formula  symmetry  case  method  remark  result
SnNbGe$_2$  P-4m2  -  RPBE  -  volume 29.5 Å³/atom
TiSn$_3$S$_3$Se$_5$  P3m1  -  MACE-MPA-0+D3(BJ) (machine-learned potential)  -  elastic constant C44 8.51 GPa; Poisson's ratio (Hill average) 0.252
AgBi  P4/mmm  -  PET-OMat-S (machine-learned potential)  -  volume 24.9 Å³/atom
SnGeO4  Cmmm  +3% uniaxial strain along [001], other dimensions held  DFT-PBE  -  lowest optical phonon at the zone centre (negative if imaginary) 93.95 cm⁻¹
Cd6SeSTe4  #21  -  MS2  -  hole mass (harmonic mean over directions) 0.199 m_e
Hf$_3$Si$_3$N$_8$  R-3m  -  DFT-PBE  -  volume 11.0 Å³/atom
CdZn$_2$Te$_3$  P3m1  -  Stillinger-Weber (force field)  -  bulk modulus 50 GPa
MnCoNi  P3m1  -1.5% biaxial strain in the (0001) plane  DFT-PBEsol  -  volume 10.0 Å³/atom
AlGaO3  R3c  -1% biaxial strain in the (11-20) plane  DFT-PBEsol  -  volume 9.0 Å³/atom
CdZn$_3$S$_3$Se  R3m  under uniaxial strain of -0.5% in the [0001] direction  DFT-PBEsol  -  lattice constant a 7.865 Å; lattice constant c 9.525 Å; density 4.723 g/cm³; mean distance to the nearest neighbour 2.370 Å; shortest distance from S to its first shell of neighbours 2.338 Å; longest distance from S to its first shell of neighbours 2.501 Å
PbSrZr$_2$O$_6$  Fm-3m  -  DFT-r2SCAN  -  theoretical smallest direct gap 3.565 eV
Pb4S2SeTe  Pm  -  rev-vdW-DF2  doubtful  electron effective mass 0.79 m_e